Zr3Br2Cl4 [#156]
functional: r2SCAN+rVV10
electron effective mass: 0.82 m_e